Computed values

Q: What does DFT (PBEsol) give for the (001) face of monoclinic IrSb2 in P2_1/c (film thickness 12.2 Å)?
A: The surface energy σ is 1.14 J/m2.

Q: What does PBEsol+D3(BJ) give for the (110) surface of Mg2C in Fm-3m (3.8 Å film) (remark: doubtful: it includes the strain energy of another functional's geometry)?
A: The surface energy σ is 1.65 J/m2.

Q: What does MACE-MPA-0 (machine-learned potential) give for the (11-20) surface of Sc4Ag2ZnGa in R-3m (4.7 Å film)?
A: The surface energy σ is 1.12 J/m2.

Task: estimate the DFT (PBEsol) result for the (110) face of cubic MnRhNiGa in F-43m (film thickness 4.2 Å).
Answer: surface energy σ 1.85 J/m2

Task: estimate the hybrid DFT (HSE06) result for the (010) surface of InAl2AsSb2 in Imm2 (6.5 Å film).
Answer: surface energy σ 0.64 J/m2

Task: estimate the DFT (PBEsol) result for the (100) face of tetragonal Hf6FeNi in I4/mmm (film thickness 4.5 Å).
Answer: surface energy σ 1.76 J/m2

Task: estimate the PET-OMat-S (machine-learned potential) result for the (11-20) face of hexagonal AuInBi in P6_3mc (film thickness 6.7 Å).
Answer: surface energy σ 0.41 J/m2

Task: estimate the LDA (VWN) result for the (001) surface of MnSi2 in I4/mmm (14.6 Å film) (remark: doubtful: it includes the strain energy of another functional's geometry).
Answer: surface energy σ 2.45 J/m2

Q: What does DFT (r2SCAN) give for the (11-20) face of rhombohedral LaFe in R-3m (film thickness 5.9 Å) (remark: doubtful)?
A: The surface energy σ is 1.01 J/m2.

Task: estimate the DFT (PBEsol) result for the (10-11) face of trigonal CaMg2P2O8 in P-3 (film thickness 11.5 Å).
Answer: surface energy σ 0.54 J/m2

Task: estimate the hybrid DFT (HSE06) result for the (111) face of cubic molybdenum dioxide in Fm-3m (film thickness 8.5 Å) (remark: doubtful: two programs disagree under PBEsol).
Answer: surface energy σ 1.17 J/m2

Task: estimate the DFT (PBEsol) result for the (010) surface of V3W3Mo2 in Immm (10.9 Å film).
Answer: surface energy σ 3.24 J/m2

Task: estimate the DFT (r2SCAN) result for the (010) surface of Y6Au5Sn in Cmmm (7.6 Å film).
Answer: surface energy σ 1.06 J/m2

Task: estimate the PET-MAD-S 1.6 (machine-learned potential) result for the (11-20) face of trigonal Pb2CdSTe2 in P-3m1 (film thickness 10.8 Å).
Answer: surface energy σ 0.27 J/m2

Task: estimate the rev-vdW-DF2 result for the (10-10) face of hexagonal Ti3Ir2Zn3 in P-62m (film thickness 18.1 Å) (remark: doubtful: it includes the strain energy of another functional's geometry).
Answer: surface energy σ 2.43 J/m2

Task: estimate the DFT (r2SCAN) result for the (11-20) face of hexagonal TiCrAlC in P-6m2 (film thickness 4.4 Å).
Answer: surface energy σ 2.45 J/m2

Task: estimate the hybrid DFT (HSE06) result for the (100) face of tetragonal CaCoNiSi2 in I-4m2 (film thickness 3.9 Å) (remark: doubtful: it includes the strain energy of another functional's geometry).
Answer: surface energy σ 1.59 J/m2

Q: What does SG4 give for the (010) face of monoclinic YAu6Al in C2/m (film thickness 10.8 Å) (remark: doubtful: it includes the strain energy of another functional's geometry)?
A: The surface energy σ is 1.23 J/m2.

Q: What does hybrid DFT (HSE06) give for the (11-20) face of hexagonal TiAuAl in P6_3/mmc (film thickness 8.8 Å) (remark: doubtful: it includes the strain energy of another functional's geometry)?
A: The surface energy σ is 1.78 J/m2.

Q: What does optB88-vdW give for the (110) face of L21 TiPd2In (film thickness 4.5 Å) (remark: doubtful: it includes the strain energy of another functional's geometry)?
A: The surface energy σ is 1.29 J/m2.

Q: What does DFT (r2SCAN) give for the (010) face of orthorhombic Zr2Co2Al in Immm (film thickness 15.6 Å)?
A: The surface energy σ is 2.19 J/m2.

Q: What does DFT (LDA) give for the (10-10) face of rhombohedral V3Cr3Ge2 in R32 (film thickness 9.4 Å) (remark: doubtful: it includes the strain energy of another functional's geometry)?
A: The surface energy σ is 3.14 J/m2.

Q: What does DFT (LDA) give for the (100) face of tetragonal Nb2S in P4/nmm (film thickness 8.3 Å) (remark: doubtful: it includes the strain energy of another functional's geometry)?
A: The surface energy σ is 2.25 J/m2.

Task: estimate the mBEEF result for the (11-20) face of trigonal CdGeTeO6 in P312 (film thickness 10.1 Å) (remark: doubtful: it includes the strain energy of another functional's geometry).
Answer: surface energy σ 1.32 J/m2

Task: estimate the PET-OMat-S (machine-learned potential) result for the (100) face of monoclinic Ag5Al3 in C2/m (film thickness 4.6 Å).
Answer: surface energy σ 0.75 J/m2

Q: What does DFT (r2SCAN) give for the (110) face of tetragonal PtGaAl4 in I4_1/amd (film thickness 4.2 Å)?
A: The surface energy σ is 1.27 J/m2.

Q: What does PET-MAD-S 1.6 (machine-learned potential) give for the (001) face of orthorhombic NaCuZrTe3 in Pnma (film thickness 16.3 Å)?
A: The surface energy σ is 0.28 J/m2.

Q: What does DFT (r2SCAN) give for the (10-10) face of hexagonal Ti2Si in P-62m (film thickness 5.9 Å)?
A: The surface energy σ is 2.52 J/m2.

Q: What does DFT (PBEsol) give for the (100) surface of NaAuSe2 in P21/c (13.6 Å film)?
A: The surface energy σ is 0.27 J/m2.

Q: What does DFT (PBEsol) give for the (010) surface of Cu2HgSiSSe3 in Cm (8.0 Å film)?
A: The surface energy σ is 0.46 J/m2.

Task: estimate the DFT (PBEsol) result for the (0001) surface of Pd2TeSe6 in P-31m (9.7 Å film).
Answer: surface energy σ 0.25 J/m2

Q: What does WC give for the (11-20) face of hexagonal BaAuSn in P-6m2 (film thickness 4.9 Å) (remark: doubtful: it includes the strain energy of another functional's geometry)?
A: The surface energy σ is 0.81 J/m2.